First-principles data

amorphous indium gallium zinc oxide with an atomic ratio of In:Ga:Zn = 3:1:1, O atom (bonded to 1 In and 2 Zn; 3.06 Å from the defect) at an O vacancy (charge +2; the missing O was bonded to 2 In and 2 Zn; nearest metals Zn at 2.1 Å, In at 2.2 Å, In at 2.4 Å, Zn at 3.1 Å and In at 3.8 Å)
functional: r²SCAN
remark: such values missed their lab check; a learned potential made the glass
¹⁷O QCC (C_Q): 4.70 MHz
EFG asymmetry parameter η: 0.79

B-O5Ta2, Sn_{Ta} defect
functional: r2SCAN with HSE06 band edges
remark: the carriers may be the host's own; a charge may not be stable; this method missed its lab check
highest stable charge state: 1 e

*NH3 → *NH2 + *H on Ir(211) predosed with fluorine to 14.6 atoms nm⁻², slab cell with a surface area of 1.09 nm²
functional: rev-vdW-DF2
remark: the layer has a lower arrangement that the search missed; the barrier may be too high, as the path starts above the reactants' lowest state; the surface itself rearranges; the layer rearranges into a higher form than its reference, and a lower one may exist
N-H separation at the saddle point for the dissociating bond: 1.31 angstrom
magnitude of the imaginary frequency at the transition state in the rigid-slab approximation: 974 cm^-1
net Bader charge on the adsorbate in the activated complex: 0.25 e
zero-point vibrational energy correction to the forward reaction barrier: -0.18 eV

α-cristobalite SiO2(101) with 4.9 single silanols per nm², band of the umbrella of CH3 bonded to Ga (2 modes per cell) at the reacting site after the step Hf-O-H* + GaMe3 → Hf-O-GaMe2* + CH4 (earlier: HfCl4 binds at O-H and loses Cl as HCl, then H2O replaces the grafted group's Cl with OH, releasing HCl (three times)), 1.6 nm² cell
functional: PBEsol
remark: not checked against measurements; the product may have lower forms; rough, from few k-points
integrated IR absorption intensity per cell, summed over both in-plane polarisations: 17 km/mol

subsurface interstitial S under the Si-terminated IrSi(011) surface, axes b < a < c, 1.3 S atoms/nm², most stable site up to 2.15 Å deep
functional: rev-vdW-DF2
remark: metastable, as a structure with a displaced host atom lies over 1 eV lower
ν_min(S) (lowest of 3 modes, fixed host): 369 cm^-1
frequency ν of the second stiffest of the three localized S modes with the host held fixed: 419 cm^-1
S vib. freq. (fixed host, max. of 3 modes): 438 cm^-1

clean In-adatom InN(0001)-(2×2) surface, reaction Si2H6(g) → SiH3* + SiH3* (dissociative adsorption; SiH3 goes to the In adatom and SiH3 to the In rest atom) at an adatom and the nearest rest atom (bare In and bare In), in-plane supercell area 1.30 nm²
functional: RPBE//r2SCAN+rVV10
remark: not checked against measurements; its electronic state is in doubt
reaction energy from separated reactants to product: -0.19 eV

SiH3SiH2 adsorbed on Si-terminated tetragonal MoSi2(112) precovered with 16.9 F per nm², 1.24 nm² cell
functional: r2SCAN+rVV10//rev-vdW-DF2
remark: the same calculation in rev-vdW-DF2 missed its lab check on clean surfaces; the surface itself rearranges; the layer rearranges into a higher form than its reference, and a lower one may exist; the layer has a lower arrangement that the search missed; may include a further rebuilding of the surface
ΔE_f [SiH4(g)/H2(g) reference]: 0.28 eV
adsorption energy penalty vs. the clean surface (positive = weaker binding): 1.24 eV

bare NiSi(010), in the setting Pnma, whose b is the shortest axis, O atom (bonded to C and Al, and to Si of the surface) of intact adsorbed AlMe2(OiPr), coverage 0.44 per nm²
functional: PBEsol ΔSCF on r2SCAN+rVV10 geometries
remark: its lab check passed, but had no case like this; the thin slab distorts; the surface is metastable, as it has a lower form; at best metastable, as a reacted form is lower
O 1s binding energy (referenced to the Fermi level, calibrated to one measured line): 532.67 eV

amorphous H12Si108 (a-Si:H, 10 at.% H), one Xe atom, at one cell's bottleneck, in a ring of 15 Si atoms, centred 1.26 Å from the nearest atom of the undisturbed glass, closest contact Xe to H 2.64 Å
functional: r2SCAN+rVV10
remark: not checked against measurements; a learned potential made the glass
permeation activation energy E_P (maximum along the most favorable pathway through the glass, measured from the free gas): 4.63 eV
overall diffusion barrier along the optimal minimum-energy path (MEP) through the glass, referenced to the lowest-energy site: 3.19 eV
ΔZPE (permeation barrier): 0.01 eV

amorphous In-Ga oxide (In:Ga = 3:1), O atom (neighbours Ga at 1.91 Å (which has 4 O), In at 2.21 Å (6 O), In at 2.21 Å (5 O), In at 2.25 Å (5 O)), defect-free, quenched sample 8, 1 eV broadening, energy scale calibrated to ZnO's measured peak
functional: r2SCAN with half a core hole
remark: not checked against measurements; a learned potential made the glass
maximum cross-section σ_max of the 1st of 2 O K-edge absorption peaks: 1.08 Mb
peak absorption cross section at the oxygen K edge (2nd peak out of 2): 0.96 Mb

(100) HfF4, ligand transfer F* + AlH(CH3)2 → H* + AlF(CH3)2, which hands H to a top Hf atom (originally bonded to 6 F), 1.52 nm² slab cell
functional: r2SCAN+rVV10
r(H–Hf) for the newly formed bond, product: 1.82 angstrom

β-Si3N4(0001) with 6.0 Cl and 6.0 NH per nm², band of the antisymmetric Si-N stretch of NH bonded to two Si (mixed with the bend of NH bonded to two Si; 9 modes per cell), 1.5 nm² per periodic cell
functional: rev-vdW-DF2
remark: not checked against measurements
IR intensity per cell from the dynamic dipole normal to the surface: 11 km/mol

a-Ga-Zn-O (cation ratio Ga:Zn = 2:1), O atom (bonded to 2 Ga and 1 Zn; 2.83 Å from the defect) at interstitial H (charge -1; as H on metal; nearest metals Ga at 1.6 Å, Ga at 2.7 Å, Zn at 2.8 Å, Zn at 3.0 Å and Ga at 3.0 Å)
functional: r²SCAN
remark: not checked against measurements; a learned potential made the glass; usually not the lowest form at this charge; includes a lasting rearrangement of the glass; without the cell's charged background, about 0.2 eV higher per unit of positive charge; with the core hole its sign may differ
initial-state contribution to the O 1s binding energy shift from the average over O atoms in the defect-free film: -0.32 eV
initial-state ΔBE(O 1s) vs. the same atom without the defect: -0.09 eV

amorphous InGaZnO4 generated with a cooling rate of 3 K/ps, In atom (bonded to 5 O; 3.90 Å from the defect) at an O vacancy with one H 2.1 Å away (charge -1; as H on metal; the missing O was bonded to 2 In, 1 Ga and 1 Zn; the metals nearest to the vacant site are In at 1.3 Å, In at 2.1 Å, Ga at 2.3 Å, Zn at 2.7 Å and Ga at 3.4 Å)
functional: r²SCAN
remark: such values missed their lab check, which had only other elements; a learned potential made the glass; metals trap two of the electrons, and in HSE06 such forms are almost never as stable as charge +1
¹¹⁵In nuclear quadrupole coupling constant (C_Q): -241 MHz
EFG asymmetry parameter η: 0.80

gas-phase protolysis Rh(CH2CHCH2)3 + CH3C(O)OH → Rh(CH2CHCH2)2(CH3C(O)O) + CH3CHCH2
functional: ωB97M-V//ωB97X-D3(BJ)
remark: this method missed its lab check on activation energies; part of the path wasn't followed, so the barrier may be higher
enthalpy of activation at 298 K (singlet pathway, from separated reactants): 50.9 kJ mol⁻¹

Re_2 cluster on the hydroxylated (-111) surface of monoclinic HfO2 with 2.3 nm⁻² terminal OH and 2.3 nm⁻² bridging OH, lowest-energy configuration found, surface reaction allowed
functional: HSE06+D3(BJ)//r2SCAN+rVV10
remark: the same calculation in r2SCAN+rVV10 missed its lab check; may include a change of the surface itself; it reacts with the surface, and a lower structure may well be missing
energy gain per atom on clustering of isolated adatoms (positive if clustering is favourable): 1.86 eV

epitaxial Al0.25Ga0.75N constrained to the in-plane lattice of its GaN(0001) substrate, Ga atom (bonded to 3 N at 1.89 to 1.90 Å; 2.1 Å from the defect's centre; 0.9 Å into the GaN from the interface at the Ga face (0001) of GaN) at an N vacancy with added H (charge +2; 1.4 Å into the GaN from the interface at the Ga face (0001) of GaN) in a stack
functional: r2SCAN ΔSCF on HSE06 geometries
remark: atoms' shifts narrowly missed their lab check; one small model of the interface; the alloy is an ordered stand-in; the passivant doesn't stay bonded at the defect
Ga 2p BE shift (reference: mean line position inside defect-free GaN): 1.38 eV

diamond cubic Si (Fd-3m), Bi on Si's site next to S on Si's site, net spin 0 μB at charge +1 and 1 μB at charge 0
functional: DD-r2SCAN
remark: it has rearranged away from the named sites
trap level E_t − E_v (+1/0): 0.97 eV
trap depth E_c − E_t (+1/0): 0.18 eV

Ge(100)-(2×1):H,OH with one of each on every dimer and all OH along the same edge of the row, C atom (in C2H6Ga; bonded to 3 H and Ga; one of 2 alike) of the adsorbed product of the step O-H* + GaMe3 → O-GaMe2* + CH4, coverage = 0.78/nm2
functional: HSE06 ΔSCF on r2SCAN+rVV10 geometries
remark: not checked against measurements; the product may have lower forms
C 1s core-level shift relative to C bonded to 3 H and Ga in gas-phase GaMe3: -1.25 eV

a-Ga-Zn-O (cation ratio Ga:Zn = 1:1), Ga atom (neighbours O at 1.89, 1.96, 2.10, 2.17 and 2.27 Å; H at 1.63 Å; nearest metal Ga at 2.97 Å; 1.63 Å from the defect) at interstitial H (charge -1; as H on metal; nearest metals Ga at 1.6 Å, Zn at 2.2 Å, Ga at 2.5 Å, Zn at 2.9 Å and Zn at 3.0 Å)
functional: LAK on r2SCAN geometries
remark: such values missed their lab check; a learned potential made the glass; usually not the lowest form at this charge; the sign means little, as η is near 1
gallium-71 quadrupolar coupling C_Q: 34.0 MHz
EFG asymmetry parameter η: 0.97

a-In-Zn-O (cation ratio In:Zn = 5:1), In atom (bonded to 5 O; 3.33 Å from the defect) at an O vacancy holding two H (charge +2; as one H on metal and a hydroxyl; the missing O was bonded to 3 In; nearest metals In at 1.9 Å, In at 2.2 Å, In at 2.7 Å, In at 3.1 Å and In at 3.3 Å)
functional: LAK on r2SCAN geometries
remark: such values missed their lab check, which had only other elements; a learned potential made the glass
¹¹⁵In nuclear quadrupole coupling constant (C_Q): -143 MHz

NNb (No. 187), Ir impurity, rich limits from the elemental reference phases or the onset of spontaneous vacancy formation, neglecting secondary compound phases
functional: RPBE on r2SCAN geometries
remark: the same calculation in r2SCAN missed its lab check
activation energy for Nb-vacancy-mediated diffusion at equilibrium under Nb-rich conditions, referenced to the most stable site: 4.91 eV
activation energy for N-vacancy-mediated diffusion at equilibrium under Nb-rich conditions, referenced to the most stable site: 6.14 eV
activation energy for Nb-vacancy-mediated diffusion at equilibrium under N-rich conditions, referenced to the most stable site: 3.00 eV
activation energy for N-vacancy-mediated diffusion at equilibrium under N-rich conditions, referenced to the most stable site: 11.86 eV

AlN, W_{Al} defect, charge +1, spin 1, about C3v symmetry, nucleus: N with 4 Al at 1.86 to 1.90 Å, 4.23 Å from the atom with the most spin, mean of 6 alike
functional: r2SCAN on HSE06 geometries
remark: in a test radical the isotropic part was over 25% off the all-electron value
¹⁴N Fermi contact hyperfine constant: 0.58 MHz
¹⁴N dipolar HFCC A_dip (A∥ = A_iso + 2A_dip): 0.11 MHz

Si2W (No. 139), suspended 2.04 nm diameter [100]-oriented nanowire, wire stoichiometry W26Si52, 78 atoms in the 1D unit cell, temperature 300 K, axial current flow
functional: r²SCAN
remark: not checked against measurements; magnetic here, unlike the bulk, perhaps spuriously; functionals differ widely on its moments; its moments gain little, and may vanish with more k-points
G_ball (ΔE_F = -0.2 eV): 13.8 G₀
G_ball (ΔE_F = -0.1 eV): 14.2 G₀
G_ball (ΔE_F = +0.1 eV): 13.0 G₀
G_ball (ΔE_F = +0.2 eV): 10.9 G₀

HF-assisted oxidation by H2O2 in water of the Ge-Si bond in a GeH3-SiH3 cluster representing SiGe, 3 additional explicit waters, 1 M preassociated etchant, alternative (not the lowest) path, one-step oxidation
functional: r2SCAN-D4/SMD//B3LYP-D4
remark: this method missed its lab check; ωB97M-V's barriers for Ge and SiGe are far above those from measured etch rates
free energy of activation ΔG_act (25 °C, max. rise from reactants or any prior minimum): 83.3 kJ mol⁻¹

amorphous indium gallium zinc oxide with an atomic ratio of In:Ga:Zn = 10:1:1, O vacancy holding one H (charge 0; with one electron trapped on metals)
functional: r²SCAN
remark: not checked against measurements; a learned potential made the glass; such forms are almost never the stable ones; most sites may ionize in a larger cell; some sites have a separate and much higher structure than the next lower charge's
rms width of the whole ESR spectrum from In, Ga and H hyperfine splittings (mean of 6 sites): 482.9 mT
σ of the entire EPR pattern (In, Ga and H hfs), min of 6 sites: 258.0 mT
highest root-mean-square width of the overall ESR hyperfine envelope from In, Ga and H nuclei among 6 sites: 688.2 mT
site-to-site scatter (1σ, 6 sites) in the standard deviation of the entire EPR pattern arising from In, Ga and H hyperfine interactions: 166.8 mT

AlCV2 (No. 194), Cr_{V} defect
functional: PBEsol on r2SCAN geometries
remark: not checked against measurements
dissolution energy of Cr with elemental bulk Cr and V as reference states: 0.72 eV

grain boundary diffusion of Y along the Σ5 (210)[001] symmetric tilt grain boundary in fcc Rh
functional: RPBE
remark: the same calculation in r2SCAN missed its lab check; may depend on the cell's width
Arrhenius activation energy for diffusion along [1-20], including any point-defect formation term: 3.39 eV
change in diffusion activation energy from bulk to boundary (direction of lowest activation energy): -0.40 eV
ΔQ + E_seg for the direction of lowest activation energy, with ΔQ = Q_gb − Q_bulk: -2.28 eV

amorphous indium gallium zinc oxide with an atomic ratio of In:Ga:Zn = 2:1:3, O atom (bonded to 3 In and 1 Zn; 3.72 Å from the defect) at interstitial H (charge -1; as a hydroxyl; nearest metals Zn at 2.3 Å, Zn at 2.4 Å, Zn at 2.5 Å, Zn at 2.6 Å and In at 2.8 Å)
functional: HSE06 on r2SCAN geometries
remark: such values missed their lab check; a learned potential made the glass; metals trap two of the electrons, and in HSE06 such forms are almost never as stable as charge +1; includes a lasting rearrangement of the glass
¹⁷O QCC (C_Q): -2.86 MHz

CNTi2 (No. 141), O_{i} defect, kick-out configuration with O on the N site, in equilibrium with 1 bar H2O and 1 bar H2, provided no compound precipitates
functional: RPBE on rescaled r2SCAN geometries
remark: not checked against measurements; the lowest interstitial has a host atom off its site, which may take a high barrier to reach; in the undisturbed crystal it would dissolve less, bind to vacancies much more strongly and perhaps move faster
log10 of the equilibrium concentration of dissolved O in atoms per host atom at 100 °C: -42.9
log10 of the equilibrium concentration of dissolved O in atoms per host atom at 400 °C: -24.5
log10 of the equilibrium concentration of dissolved O in atoms per host atom at 800 °C: -15.9

adjacent Nb-on-Mo and F-on-S substitution pair in suspended monolayer 2H-MoS2
functional: HSE06
remark: not checked against measurements
binding energy E_b (energy cost of separating the pair) for neutral defects: 1.74 eV

Si3N4 on the polar faces of GaN, N vacancy (charge +1; 3.4 Å into the amorphous Si3N4 from the interface at the Ga face (0001) of GaN; nearest its centre are Si at 1.6 Å, Si at 1.6 Å and Si at 2.2 Å) in a stack
functional: PBEsol on HSE06 geometries
remark: atoms' shifts narrowly missed their lab check; one small model of the interface
defect-induced ΔE_B(Si 2p) (initial state, one atom 1.6 Å from the defect center, lower of 2 distinct values there): 0.66 eV
defect-induced Si 2p XPS binding energy shift in the initial-state approximation for the one atom of the higher-valued of 2 types located 1.6 Å from the center of the defect: 0.79 eV
defect-induced Si 2p BE shift in the initial-state approximation (one atom, 2.2 Å from the defect center): 0.94 eV
initial-state N 1s binding-energy shift caused by the defect (one atom 2.7 Å from the defect's centre, the 4th highest in value of 4 sorts there): 0.54 eV
defect-induced chemical shift of the nitrogen 1s binding energy (initial state, one atom, 3rd highest value among 4 environments at 2.7 Å from the defect centre): 0.64 eV
defect-induced N 1s core-level binding energy shift (initial-state approximation, single atom at 2.7 Å from the defect centre, 2nd highest in value of 4 groups there): 0.85 eV